r2SCAN meta-GGA predicts that Mg23Er6H in Fm-3m, no. 225 (without spin polarization) has a volumetric mass density of 3.71 g/cm^3 and a N(EF) of 0.643 per eV per atom.
the study of adsorption in BEEF-vdW (on RPBE's structures) gives a (0 0 1)-oriented surface of Al2Ag3Cu2Ni in P4/nmm, no. 129 (slab: large) a BEEF-vdW error estimate for E_ads(O) of 0.22 eV.
r2SCAN meta-GGA gives the (111) surface of Y3AuO6 in C2/m a surface energy per unit area of 0.90 J m-2.
r2SCAN+D4 gives Sb25Te12 in P-3m1, no. 164 a formation enthalpy of -0.04 eV atom⁻¹.
r2SCAN meta-GGA gives BaAl2Ge2 in P-3m1 a modulus of elasticity in shear of 40 GPa and a Young's modulus (Y) of 97 GPa.
DFT-LDA predicts that GaNi16Si31 in I-43m, no. 217 has a volumetric mass density of 5.09 g/cm^3, a signed distance to the hull of all other phases (positive above) of -3 meV/atom and a N(EF) of 0.28 per eV per atom.
r2SCAN meta-GGA gives Sr3SnSeS3 in R3m a bulk modulus K of 42 GPa.
HSE06 hybrid DFT gives TlHg4K7Te4 in P-43m, no. 215 a calculated VBM–CBM gap of 1.59 eV.
r2SCAN meta-GGA gives Sn2HgCaP2 in P-3m1, no. 164 a volume of 25.8 Å^3/atom.
r2SCAN meta-GGA gives RuZr6O in P-1, no. 2 a bulk modulus K of 129 GPa.
r2SCAN+rVV10 gives PbSe2O5 in P2_1/c, no. 14 a formation enthalpy of -1.03 eV atom⁻¹.
r2SCAN meta-GGA predicts that V4Sn3O16 in C2/m, no. 12 has an electron self-trapping energy of 0.50 eV, a depth of the electron polaron state below the conduction band minimum of 1.52 eV and a depth of the self-trapped electron level on V of 1.52 eV.
r2SCAN+rVV10 predicts that a (1 1 1)-oriented surface of Rh3MgB in Pm-3m, no. 221 has a surface energy per unit area of 2.29 J m-2.
r2SCAN meta-GGA predicts that CuZrGe in Pnma, no. 62 has a volume of 16.1 Å^3/atom.
r2SCAN meta-GGA predicts that Ga2N in Cm, no. 8 has a volume of 14.0 Å^3/atom.
r2SCAN meta-GGA gives Fe3MnN4 in P4mm, no. 99 a volumetric mass density of 6.32 g/cm^3, a crystal binding energy relative to isolated atoms of 4.62 eV atom⁻¹ and a N(EF) of 0.49 per eV per atom.
r2SCAN meta-GGA predicts that NaLaO4 in I4_1/amd, no. 141 has a volume of 13.0 Å^3/atom.
r2SCAN meta-GGA gives the (211) surface of ZrWMn in Imma a surface energy per unit area of 2.57 J m-2.
r2SCAN meta-GGA gives SrThB4C2 in R-3m a formation enthalpy of -0.42 eV atom⁻¹.
r2SCAN meta-GGA predicts that Ba3Ru8O24 in P2/m has a magnetization M of 0.00 μB per atom.
rev-vdW-DF2 gives the (0001) surface of Pt2Te3 in R-3m a vacuum work function of 4.75 eV.
r2SCAN meta-GGA predicts that GaCo2Pa in Fm-3m, no. 225 has a volumetric mass density of 10.99 g/cm^3, a signed distance to the hull of all other phases (positive above) of 111 meV/atom, a crystal binding energy relative to isolated atoms of 4.91 eV atom⁻¹ and a N(EF) of 0.37 per eV per atom.
r2SCAN meta-GGA predicts that GeSi35C36 in P3m1, no. 156 has a magnetization M of 0.00 μB per atom.
rev-vdW-DF2 predicts that Sb2AsI9Br6Cl18 in P-1 has a volumetric mass density of 3.66 g/cm^3 and a signed distance to the hull of all other phases (positive above) of 41 meV/atom.